Calculations on La<sub>2</sub>Cu<sub>2</sub>O<sub>2</sub>TeSe (P4mm, tetragonal) with GW (G0W0@r²SCAN) yield a calculated smallest direct gap of 2.49 eV, a calculated band gap with SOC of 2.36 eV and a calculated minimum vertical band gap in the presence of SOC of 2.36 eV.
Calculations on Sn on Ga's site next to a vacancy of O in beta-Ga2O3 (C2/m) with HSE06 (remark: Sn_Ga–v_O(+3) is lower with its parts further apart; shallow levels aren't counted) yield a max. stable charge state of 3 e.
With r2SCAN, we obtain for Re<sub>6</sub>RhPt (P-6m2, hexagonal) a principal EFG component V<sub>zz</sub> at the Pt site of -5.12 ×10²¹ V/m² and an EFG asymmetry parameter η at the Pt site of 0.00.
Calculations on La<sub>2</sub>Y<sub>3</sub>Ni<sub>2</sub> (C2/m, monoclinic) with r2SCAN yield a principal EFG component V<sub>zz</sub> at the La site of -10.0 ×10²¹ V/m², an EFG asymmetry parameter η at the La site of 0.54, a La quadrupolar coupling constant C<sub>Q</sub> (absolute value) of 49.9 MHz, a maximum lanthanum nuclear quadrupole resonance (NQR) frequency of 10.4 MHz, a principal EFG component V<sub>zz</sub> at the Ni site of -5.12 ×10²¹ V/m² and an EFG asymmetry parameter η at the Ni site of 0.86.
Calculations on CuF3 (Im-3) (at 600 K) with r2SCAN yield a median heat-carrier MFP of 7.4 nm, a κ-weighted median phonon speed of 2.6 km s⁻¹ and a median phonon scattering time for heat-carrying modes of 2.4 ps.
With r²SCAN with HSE06 band edges, we obtain for a native Sc interstitial (Sc<sub>i</sub>) in ScVO<sub>2</sub>(SeO<sub>3</sub>)<sub>2</sub> (P2<sub>1</sub>/c, monoclinic) (remark: further charges may be stable) an unpaired-electron count n<sub>unp</sub> at a net charge of +2 of 1.
Calculations on ziesite (copper divanadate) with r2SCAN yield an RMS atomic displacement (Cu, a axis, 298 K) of 0.111 angstrom, a r.m.s. amplitude of vibration of copper parallel to the b axis at 298 K of 0.077 angstrom, a 298 K rms displacement ⟨u_c²⟩^(1/2) of copper atoms of 0.076 angstrom, an RMS atomic displacement (V, a axis, 298 K) of 0.095 angstrom, a r.m.s. amplitude of vibration of vanadium parallel to the b axis at 298 K of 0.080 angstrom and a 298 K rms displacement ⟨u_c²⟩^(1/2) of vanadium atoms of 0.070 angstrom.
With r²SCAN shifted to the HSE06 gap, we obtain for Mg<sub>2</sub>MnTcN<sub>4</sub> (P2, monoclinic) a calculated absorption onset energy minus bandgap of 0.45 eV, a direct absorption onset at α = 10 μm⁻¹ of 1.57 eV, a direct absorption coefficient at 589 nm of 47 per μm and an ideal solar cell efficiency for a 0.5 μm thick absorber with direct absorption only of 19.7 %.
With r2SCAN, we obtain for LaIr (P6<sub>3</sub>/mmc, hexagonal) an Ir quadrupolar coupling constant C<sub>Q</sub> (absolute value) of 876 MHz and a maximum iridium nuclear quadrupole resonance (NQR) frequency of 438 MHz.
With r²SCAN+rVV10 with HSE06 band edges, we obtain for Gd incorporated on the La sublattice (Gd<sub>La</sub>) in La<sub>3</sub>Au<sub>3</sub>Bi<sub>4</sub> (I-43d, cubic) (Δμ at the growth limit of lowest defect ΔH<sub>f</sub>) a defect formation energy at mid-gap of 0.05 eV.
With r2SCAN, we obtain for NbN on GaN(0001) an energy per unit interface area of 0.33 J m-2.
Calculations on C<sub>10</sub>H<sub>9</sub>AuBrNS (P-1, triclinic) with r²SCAN+rVV10 yield an Au quadrupolar coupling constant C<sub>Q</sub> (absolute value) of 832 MHz and a maximum gold nuclear quadrupole resonance (NQR) frequency of 416 MHz.